Simulation summary

1. hydroxylated α-cristobalite SiO$_2$(101) with 4.9 single silanols per nm², reaction O-Hf(C5H5)(NMe2)2* → O-Hf(C5H5)(NMeCH2)* + HNMe2 (hydrogen transfer between ligands; following O-H* + HfCp(NMe2)3 → O-Hf(C5H5)(NMe2)2* + HNMe2; the grafted Hf is bonded to one O of the surface), A = 1.63 nm² per surface cell: RPBE//r²SCAN+rVV10 (remark: not checked against measurements) activation energy 1.49 eV, reverse reaction barrier relative to the adsorbed product state 0.70 eV
2. dimer-reconstructed (100) face of Si$_{0.5}$Ge$_{0.5}$ with OH bound to each dimer's silicon atom and H to its germanium partner, alternating sides along the row, etch step (*Ge)(*GeH)(*Si)Si(OH) + H2O(g) + H2O(g) → (*GeH)(*Si)Si(OH)2 + *GeH + H2O(g) (H2O breaking the Si-Ge back bond, with a second H2O as the proton's relay), attack on the 2.39 Å bond of Si, initial distances to O, Si, Ge and Ge of 1.66, 2.36, 2.39 and 2.47 Å respectively, 1.22 nm² slab cell: r²SCAN+rVV10 (remark: this method missed its lab check on barriers; a higher saddle may lie on the way; a lower path may exist; one random arrangement of the alloy) activation energy E$_a$ with respect to the adsorbed reactant state 1.69 eV, TS energy relative to isolated reactants 0.33 eV, activation energy of the reverse reaction starting from the adsorbed products 1.37 eV